Computed values

According to r2SCAN meta-GGA, Ag2MgGeO4 in I-4 has a refractive indices for light polarised (across c) of 2.048 and a refractive indices for light polarised (along c) of 2.000.
At the r2SCAN+U level, ZnNiP$_{4}$O$_{12}$ in C2/c, monoclinic shows a rms displacement at 298 K (P, a) of 0.074 Å, a rms displacement at 298 K (P, b) of 0.071 Å, a rms displacement at 298 K (P, c) of 0.078 Å, a rms displacement at 298 K (O, a) of 0.099 Å, a rms displacement at 298 K (O, b) of 0.103 Å and a rms displacement at 298 K (O, c) of 0.101 Å.